Relaxed structures from a DFT study of Pb on Si's site at the 90° Shockley partial in Si (Fd-3m)

They can include metastable forms and reference structures, such as a clean host or a free molecule. Learned potentials proposed many of the starting structures, and made any amorphous part.

The defect in the dipole's cell (PbSi575), relaxed in r2SCAN:
576
Lattice="18.8433 -18.9121 -0.0004 21.0148 18.9121 -0.0003 0 0 15.3992" pbc="T T T"
Si 16.465 -12.983 0.048
Si 23.085 -12.991 0.044
Si 18.679 -12.196 0.039
Si 25.256 -12.159 0.035
Si 11.93 -9.847 0.033
Si 14.171 -9.043 0
Si 9.705 -5.785 0.048
Si 30.694 5.843 0.014
Si 32.95 6.665 0.048
Si 26.252 9.063 -0.001
Si 28.491 9.864 0.033
Si 15.17 12.164 0.038
Si 21.753 12.213 0.042
Si 17.346 12.991 0.042
Si 21.014 -16.15 0.104
Si 16.601 -15.344 0.075
Si 7.473 -6.65 0.054
Si 9.695 -3.37 0.069
Si 31.77 -2.918 0.115
Si 5.066 -2.745 0.112
Si 35.419 2.762 0.085
Si 8.648 2.897 0.129
Si 4.345 3.569 0.103
Si 23.968 13.001 0.051
Si 17.252 15.339 0.097
Si 23.87 15.361 0.097
Si 19.423 16.16 0.105
Si 37.949 -0.394 0.199
Si 2.483 0.405 0.199
Si 4.74 -0.39 0.264
Si 35.693 0.4 0.267
Si 31.339 -0.646 0.533
Si 9.091 0.619 0.534
Si 29.069 -0.609 1.424
Si 11.36 0.627 1.422
Si 15.744 -0.396 1.687
Si 22.416 -0.382 1.748
Si 18.006 0.394 1.748
Si 24.678 0.408 1.687
Si 26.371 -5.923 1.84
Si 26.435 -3.583 1.8
Si 13.149 -3.473 1.822
Si 19.904 -3.535 1.822
Si 28.65 -2.895 1.781
Si 15.449 -2.741 1.815
Si 22.14 -2.731 1.811
Si 18.282 2.743 1.811
Si 24.965 2.755 1.815
Si 11.776 2.909 1.782
Si 27.262 3.492 1.821
Si 13.99 3.594 1.799
Si 20.517 3.55 1.823
Si 14.053 5.932 1.84
Si 15.311 -9.812 1.929
Si 21.949 -9.841 1.916
Si 28.52 -9.8 1.862
Si 17.54 -9.037 1.916
Si 24.145 -9.036 1.905
Si 30.739 -6.792 1.858
Si 17.567 -6.679 1.873
Si 24.166 -6.691 1.862
Si 13.085 -5.853 1.879
Si 19.799 -5.892 1.863
Si 20.628 5.909 1.864
Si 27.329 5.871 1.877
Si 16.258 6.7 1.863
Si 22.86 6.703 1.873
Si 9.687 6.797 1.858
Si 16.282 9.044 1.906
Si 22.896 9.066 1.917
Si 11.905 9.805 1.863
Si 18.478 9.851 1.917
Si 25.127 9.852 1.93
Si 17.707 -16.141 2.029
Si 19.901 -15.347 2.022
Si 13.125 -12.974 1.983
Si 19.79 -12.99 1.972
Si 15.344 -12.173 1.968
Si 21.987 -12.196 1.963
Si 10.813 -9.025 1.96
Si 10.827 -6.619 1.961
Si 32.918 -5.986 1.968
Si 6.316 -5.881 1.984
Si 32.863 -3.654 2.039
Si 6.244 -3.51 2.023
Si 35.012 -2.796 2.04
Si 8.466 -2.647 2.03
Pb 31.95 2.66 1.998
Si 5.441 2.77 2.039
Si 34.39 3.599 2.019
Si 7.569 3.661 2.041
Si 7.509 5.992 1.967
Si 29.587 6.632 1.959
Si 29.607 9.038 1.96
Si 18.443 12.204 1.965
Si 25.105 12.222 1.97
Si 20.639 13.003 1.974
Si 20.535 15.358 2.024
Si 22.731 16.154 2.03
Si 1.413 -0.398 2.118
Si 39.02 0.41 2.118
Si 34.664 -0.462 2.219
Si 5.807 0.423 2.213
Si 8.086 -0.31 2.393
Si 32.378 0.109 2.434
Si 12.374 -0.305 3.417
Si 28.048 0.318 3.424
Si 25.753 -0.393 3.589
Si 14.668 0.404 3.587
Si 29.644 -3.759 3.733
Si 16.552 -3.537 3.747
Si 23.204 -3.527 3.74
Si 18.814 -2.75 3.743
Si 25.426 -2.738 3.716
Si 12.025 -2.646 3.739
Si 19.082 -0.399 3.68
Si 21.338 0.41 3.68
Si 14.996 2.747 3.715
Si 21.602 2.761 3.744
Si 17.217 3.537 3.739
Si 23.861 3.551 3.748
Si 10.774 3.757 3.733
Si 18.643 -9.835 3.847
Si 25.225 -9.825 3.835
Si 27.422 -9.053 3.789
Si 20.857 -9.044 3.836
Si 14.198 -6.665 3.809
Si 20.887 -6.686 3.793
Si 27.422 -6.734 3.769
Si 29.641 -6.062 3.77
Si 16.454 -5.899 3.793
Si 23.101 -5.884 3.783
Si 28.34 2.666 3.77
Si 17.323 5.894 3.782
Si 23.965 5.914 3.794
Si 10.78 6.061 3.771
Si 12.999 6.737 3.769
Si 19.536 6.699 3.793
Si 26.219 6.682 3.809
Si 13.002 9.057 3.79
Si 19.571 9.057 3.837
Si 15.199 9.829 3.836
Si 21.784 9.853 3.848
Si 16.465 -12.981 3.901
Si 23.085 -12.99 3.894
Si 18.679 -12.195 3.892
Si 25.257 -12.158 3.885
Si 11.929 -9.849 3.884
Si 14.17 -9.045 3.85
Si 7.473 -6.65 3.903
Si 9.705 -5.786 3.898
Si 9.695 -3.37 3.919
Si 30.696 5.829 3.923
Si 32.948 6.662 3.905
Si 26.252 9.063 3.851
Si 28.491 9.865 3.884
Si 15.172 12.162 3.887
Si 21.753 12.212 3.892
Si 17.347 12.989 3.901
Si 23.968 13.001 3.901
Si 23.87 15.361 3.947
Si 21.014 -16.15 3.957
Si 16.596 -15.342 3.964
Si 31.78 -2.936 3.999
Si 5.066 -2.745 3.961
Si 2.483 0.405 4.049
Si 35.413 2.763 3.983
Si 8.648 2.897 3.978
Si 4.345 3.57 3.954
Si 17.252 15.336 3.963
Si 19.422 16.159 3.959
Si 4.74 -0.39 4.114
Si 37.956 -0.394 4.053
Si 35.701 0.399 4.117
Si 30.605 3.442 4.079
Si 31.329 -0.675 4.429
Si 9.091 0.619 4.383
Si 29.052 -0.63 5.276
Si 11.36 0.627 5.271
Si 15.743 -0.396 5.536
Si 24.673 0.407 5.539
Si 26.428 -3.59 5.649
Si 28.642 -2.91 5.633
Si 22.412 -0.386 5.599
Si 18.005 0.394 5.598
Si 11.776 2.909 5.631
Si 13.99 3.594 5.648
Si 28.521 -9.799 5.712
Si 30.739 -6.792 5.709
Si 17.56 -6.69 5.723
Si 24.164 -6.694 5.713
Si 13.085 -5.852 5.729
Si 19.793 -5.899 5.714
Si 26.369 -5.928 5.69
Si 13.149 -3.472 5.672
Si 19.901 -3.54 5.672
Si 15.449 -2.741 5.665
Si 22.136 -2.734 5.661
Si 18.281 2.743 5.661
Si 24.943 2.754 5.678
Si 27.229 3.49 5.693
Si 20.516 3.55 5.673
Si 14.053 5.932 5.689
Si 20.627 5.909 5.714
Si 27.328 5.872 5.733
Si 16.258 6.7 5.712
Si 22.859 6.703 5.724
Si 9.687 6.797 5.708
Si 11.905 9.805 5.713
Si 13.093 -13.015 5.834
Si 19.792 -12.99 5.824
Si 15.321 -12.207 5.819
Si 21.988 -12.195 5.814
Si 15.295 -9.836 5.779
Si 21.949 -9.842 5.766
Si 17.527 -9.053 5.767
Si 10.813 -9.021 5.81
Si 24.144 -9.037 5.755
Si 10.827 -6.617 5.811
Si 32.924 -6.003 5.825
Si 6.316 -5.881 5.834
Si 7.509 5.992 5.816
Si 29.581 6.663 5.826
Si 16.282 9.043 5.756
Si 22.895 9.066 5.768
Si 29.6 9.058 5.82
Si 18.478 9.849 5.769
Si 25.126 9.852 5.78
Si 18.444 12.201 5.819
Si 25.105 12.223 5.82
Si 20.639 13.003 5.824
Si 17.722 -16.139 5.891
Si 19.912 -15.344 5.88
Si 32.868 -3.677 5.907
Si 6.244 -3.51 5.873
Si 34.988 -2.763 5.889
Si 8.466 -2.647 5.88
Si 31.946 2.662 5.913
Si 5.442 2.77 5.889
Si 34.176 3.524 5.866
Si 7.57 3.661 5.891
Si 20.536 15.359 5.875
Si 22.732 16.154 5.88
Si 1.416 -0.399 5.97
Si 39.025 0.41 5.971
Si 34.622 -0.413 6.063
Si 5.807 0.424 6.063
Si 8.087 -0.31 6.243
Si 32.337 0.318 6.251
Si 12.374 -0.305 7.266
Si 28.047 0.313 7.27
Si 25.752 -0.395 7.438
Si 14.667 0.404 7.436
Si 19.08 -0.4 7.529
Si 21.335 0.408 7.53
Si 27.424 -9.049 7.639
Si 20.885 -6.689 7.643
Si 27.426 -6.73 7.619
Si 29.646 -6.055 7.621
Si 16.452 -5.901 7.643
Si 23.099 -5.886 7.632
Si 29.651 -3.75 7.584
Si 16.551 -3.539 7.596
Si 23.202 -3.529 7.59
Si 18.813 -2.751 7.593
Si 25.425 -2.739 7.566
Si 12.025 -2.645 7.589
Si 14.994 2.747 7.565
Si 28.39 2.658 7.589
Si 21.593 2.76 7.598
Si 17.215 3.537 7.588
Si 23.848 3.552 7.605
Si 10.776 3.757 7.582
Si 17.322 5.893 7.632
Si 23.962 5.915 7.645
Si 10.78 6.062 7.62
Si 12.999 6.737 7.619
Si 19.535 6.698 7.644
Si 13.003 9.057 7.64
Si 16.458 -12.988 7.75
Si 23.087 -12.989 7.745
Si 18.673 -12.2 7.741
Si 25.259 -12.156 7.735
Si 11.929 -9.847 7.733
Si 18.639 -9.84 7.697
Si 25.227 -9.823 7.685
Si 14.168 -9.047 7.7
Si 20.854 -9.047 7.686
Si 14.198 -6.666 7.658
Si 9.705 -5.783 7.748
Si 30.714 5.804 7.748
Si 26.216 6.684 7.66
Si 19.57 9.056 7.688
Si 26.25 9.065 7.702
Si 15.202 9.825 7.689
Si 21.783 9.854 7.697
Si 28.486 9.875 7.74
Si 15.175 12.156 7.744
Si 21.753 12.213 7.742
Si 17.343 12.999 7.747
Si 21.019 -16.149 7.811
Si 16.558 -15.348 7.794
Si 7.471 -6.642 7.757
Si 9.696 -3.368 7.768
Si 31.778 -2.892 7.831
Si 5.066 -2.743 7.811
Si 35.358 2.758 7.807
Si 8.651 2.897 7.827
Si 30.724 3.384 7.787
Si 4.35 3.571 7.806
Si 32.947 6.666 7.752
Si 23.967 13.003 7.75
Si 17.243 15.353 7.805
Si 23.87 15.362 7.797
Si 19.419 16.162 7.807
Si 37.947 -0.392 7.899
Si 2.485 0.405 7.9
Si 4.741 -0.388 7.965
Si 35.688 0.402 7.964
Si 31.337 -0.612 8.242
Si 9.091 0.619 8.233
Si 29.064 -0.619 9.124
Si 11.36 0.628 9.121
Si 15.742 -0.397 9.386
Si 22.412 -0.386 9.448
Si 18.003 0.393 9.448
Si 24.674 0.406 9.387
Si 26.371 -5.924 9.539
Si 26.433 -3.585 9.499
Si 13.148 -3.473 9.522
Si 19.9 -3.541 9.522
Si 28.648 -2.901 9.482
Si 15.448 -2.742 9.515
Si 22.136 -2.735 9.511
Si 18.274 2.742 9.511
Si 24.963 2.753 9.514
Si 11.776 2.909 9.482
Si 27.265 3.485 9.519
Si 13.99 3.594 9.499
Si 20.505 3.551 9.522
Si 14.053 5.932 9.54
Si 15.294 -9.838 9.629
Si 21.948 -9.842 9.615
Si 28.522 -9.798 9.562
Si 17.526 -9.054 9.616
Si 24.144 -9.036 9.604
Si 30.74 -6.789 9.558
Si 17.56 -6.691 9.573
Si 24.165 -6.692 9.562
Si 13.085 -5.853 9.578
Si 19.792 -5.9 9.563
Si 20.624 5.909 9.564
Si 27.333 5.867 9.577
Si 16.259 6.698 9.563
Si 22.855 6.706 9.573
Si 9.688 6.799 9.557
Si 16.284 9.039 9.607
Si 22.894 9.068 9.617
Si 11.906 9.807 9.563
Si 18.477 9.853 9.617
Si 25.124 9.856 9.629
Si 17.696 -16.14 9.728
Si 19.895 -15.347 9.722
Si 13.091 -13.015 9.682
Si 19.789 -12.991 9.671
Si 15.319 -12.209 9.668
Si 21.986 -12.196 9.662
Si 10.813 -9.022 9.659
Si 10.826 -6.617 9.66
Si 32.919 -5.986 9.669
Si 6.313 -5.873 9.683
Si 32.858 -3.653 9.743
Si 6.243 -3.504 9.723
Si 34.987 -2.758 9.74
Si 8.466 -2.646 9.73
Si 31.957 2.659 9.725
Si 5.449 2.77 9.738
Si 34.18 3.524 9.721
Si 7.575 3.662 9.74
Si 7.511 5.993 9.666
Si 29.592 6.637 9.659
Si 29.606 9.043 9.659
Si 18.442 12.208 9.666
Si 25.104 12.226 9.669
Si 20.638 13.005 9.674
Si 20.533 15.361 9.724
Si 22.73 16.155 9.73
Si 1.412 -0.397 9.817
Si 39.017 0.412 9.817
Si 34.62 -0.41 9.915
Si 5.809 0.423 9.913
Si 8.088 -0.309 10.093
Si 32.338 0.322 10.1
Si 12.374 -0.304 11.116
Si 28.047 0.314 11.118
Si 25.752 -0.395 11.286
Si 14.667 0.404 11.287
Si 29.651 -3.748 11.433
Si 16.552 -3.539 11.446
Si 23.203 -3.529 11.439
Si 18.813 -2.751 11.443
Si 25.425 -2.739 11.415
Si 12.025 -2.645 11.439
Si 19.08 -0.401 11.379
Si 21.334 0.408 11.378
Si 14.994 2.747 11.416
Si 28.389 2.658 11.433
Si 21.593 2.76 11.439
Si 17.215 3.537 11.441
Si 23.848 3.553 11.437
Si 10.775 3.757 11.433
Si 18.64 -9.84 11.546
Si 25.228 -9.823 11.534
Si 14.169 -9.047 11.55
Si 20.854 -9.047 11.535
Si 27.424 -9.049 11.489
Si 14.198 -6.666 11.507
Si 20.885 -6.688 11.492
Si 27.426 -6.729 11.469
Si 29.646 -6.053 11.471
Si 16.453 -5.901 11.493
Si 23.1 -5.885 11.481
Si 17.322 5.892 11.484
Si 23.962 5.915 11.49
Si 10.78 6.062 11.471
Si 12.999 6.738 11.469
Si 19.535 6.699 11.493
Si 26.215 6.686 11.501
Si 13.003 9.057 11.49
Si 19.57 9.056 11.536
Si 26.25 9.066 11.547
Si 15.2 9.829 11.535
Si 21.783 9.854 11.548
Si 21.021 -16.149 11.649
Si 16.559 -15.347 11.646
Si 16.458 -12.987 11.599
Si 23.087 -12.989 11.593
Si 18.674 -12.2 11.59
Si 25.259 -12.156 11.584
Si 11.929 -9.846 11.582
Si 7.471 -6.641 11.599
Si 9.705 -5.783 11.597
Si 9.696 -3.368 11.618
Si 30.725 3.383 11.593
Si 4.351 3.571 11.649
Si 30.714 5.803 11.593
Si 32.947 6.667 11.6
Si 28.486 9.877 11.575
Si 15.172 12.161 11.585
Si 21.753 12.214 11.592
Si 17.342 13.001 11.596
Si 23.967 13.003 11.601
Si 23.871 15.362 11.646
Si 31.778 -2.888 11.679
Si 5.066 -2.743 11.662
Si 37.947 -0.391 11.749
Si 2.484 0.405 11.748
Si 35.359 2.76 11.662
Si 8.65 2.897 11.679
Si 17.241 15.355 11.656
Si 19.418 16.163 11.657
Si 4.74 -0.389 11.814
Si 35.689 0.403 11.815
Si 31.339 -0.609 12.094
Si 9.092 0.619 12.084
Si 29.064 -0.619 12.973
Si 11.361 0.628 12.972
Si 15.743 -0.396 13.236
Si 24.674 0.406 13.234
Si 26.432 -3.585 13.348
Si 28.647 -2.902 13.332
Si 22.413 -0.385 13.297
Si 18.005 0.394 13.298
Si 11.776 2.909 13.332
Si 27.228 3.494 13.342
Si 13.989 3.594 13.349
Si 28.521 -9.799 13.411
Si 30.738 -6.791 13.408
Si 17.561 -6.689 13.423
Si 24.166 -6.692 13.411
Si 13.085 -5.851 13.427
Si 19.794 -5.898 13.413
Si 26.371 -5.924 13.389
Si 13.149 -3.471 13.371
Si 19.901 -3.54 13.372
Si 15.449 -2.741 13.365
Si 22.137 -2.734 13.36
Si 18.281 2.743 13.361
Si 24.943 2.755 13.351
Si 20.516 3.551 13.372
Si 14.053 5.932 13.39
Si 20.627 5.91 13.413
Si 27.326 5.875 13.42
Si 16.258 6.701 13.413
Si 22.859 6.703 13.422
Si 9.687 6.798 13.407
Si 11.904 9.806 13.412
Si 13.094 -13.013 13.53
Si 19.793 -12.989 13.52
Si 15.322 -12.206 13.518
Si 21.989 -12.195 13.511
Si 15.296 -9.835 13.479
Si 21.95 -9.841 13.464
Si 17.528 -9.052 13.466
Si 10.814 -9.02 13.508
Si 24.145 -9.036 13.454
Si 10.828 -6.616 13.51
Si 32.92 -5.993 13.514
Si 6.316 -5.881 13.534
Si 31.949 2.66 13.535
Si 7.509 5.993 13.516
Si 29.579 6.668 13.487
Si 16.282 9.044 13.456
Si 22.896 9.066 13.467
Si 29.6 9.061 13.496
Si 18.478 9.85 13.465
Si 25.126 9.853 13.479
Si 18.443 12.202 13.511
Si 25.105 12.223 13.519
Si 20.639 13.004 13.523
Si 17.725 -16.139 13.563
Si 19.914 -15.344 13.563
Si 32.86 -3.664 13.584
Si 6.244 -3.509 13.573
Si 34.985 -2.76 13.592
Si 8.466 -2.647 13.58
Si 5.442 2.77 13.588
Si 34.178 3.528 13.575
Si 7.57 3.661 13.59
Si 20.536 15.36 13.572
Si 22.732 16.154 13.578
Si 1.413 -0.398 13.666
Si 39.021 0.411 13.666
Si 34.622 -0.409 13.765
Si 5.807 0.424 13.763
Si 8.087 -0.31 13.943
Si 32.34 0.325 13.955
Si 12.374 -0.305 14.966
Si 28.046 0.315 14.964
Si 25.752 -0.394 15.136
Si 14.668 0.404 15.136
Si 19.082 -0.399 15.229
Si 21.338 0.41 15.229
Si 28.331 2.669 15.249
Si 27.42 -9.054 15.339
Si 20.888 -6.686 15.342
Si 27.421 -6.736 15.319
Si 29.638 -6.064 15.321
Si 16.454 -5.899 15.342
Si 23.102 -5.884 15.331
Si 29.642 -3.762 15.282
Si 16.553 -3.537 15.296
Si 23.204 -3.527 15.289
Si 18.814 -2.749 15.293
Si 25.426 -2.738 15.265
Si 12.025 -2.646 15.289
Si 14.996 2.747 15.265
Si 21.603 2.761 15.293
Si 17.217 3.538 15.29
Si 30.602 3.459 15.283
Si 23.862 3.551 15.294
Si 10.774 3.757 15.283
Si 17.323 5.894 15.332
Si 23.965 5.914 15.342
Si 10.78 6.062 15.32
Si 12.998 6.738 15.319
Si 19.536 6.699 15.343
Si 13.002 9.057 15.339
Si 18.644 -9.836 15.395
Si 25.225 -9.826 15.384
Si 20.858 -9.044 15.384
Si 14.199 -6.664 15.356
Si 26.218 6.683 15.354
Si 19.571 9.057 15.386
Si 15.199 9.831 15.385
Si 21.784 9.853 15.397
